Q: What does PET-OMat-S (machine-learned potential) give for TaNb3BC3 (Cm)?
A: The bulk modulus B is 271 GPa.

Q: What does PET-MAD-S 1.6 (machine-learned potential) give for Au2PtZn4 (R-3m)?
A: The bulk modulus B is 101 GPa.

Task: estimate the DFT (PBEsol) result for NiAlGa (Amm2).
Answer: bulk modulus B 122 GPa

Task: estimate the SevenNet-l3i5 (machine-learned potential) result for La7GaO12 (P1).
Answer: bulk modulus B 90 GPa

Task: estimate the DFT (r2SCAN) result for AgZr2Al (P4/mmm).
Answer: bulk modulus B 110 GPa

Q: What does DFT (PBEsol) give for TiV2 (I4/mmm)?
A: The bulk modulus B is 158 GPa.

Q: What does DFT (PBEsol) give for NbTaC (P21/m)?
A: The bulk modulus B is 253 GPa.

Q: What does DFT (PBEsol) give for A15 Mo3Ga?
A: The bulk modulus B is 250 GPa.

Q: What does PET-OMAD-S (machine-learned potential) give for TiAl3N4 (Pm-3m)?
A: The bulk modulus B is 258 GPa.

Task: estimate the DFT (PBEsol) result for KLiZnTe2 (I-4m2).
Answer: bulk modulus B 24 GPa

Task: estimate the DFT (PBEsol) result for HfAu2Al (P63/mmc).
Answer: bulk modulus B 158 GPa

Q: What does hybrid DFT (HSE06) give for LaNi4Ge (Cmmm)?
A: The bulk modulus B is 136 GPa.

Q: What does DFT (PBEsol) give for AlB2PAs2 (Imm2)?
A: The bulk modulus B is 116 GPa.

Q: What does PET-MAD-S 1.6 (machine-learned potential) give for CdZnSn (P63mc)?
A: The bulk modulus B is 54 GPa.

Task: estimate the DFT (PBEsol) result for K2GeBr4 (C2/m).
Answer: bulk modulus B 17 GPa

Task: estimate the hybrid DFT (HSE06) result for LaPdGaN (P4/nmm).
Answer: bulk modulus B 119 GPa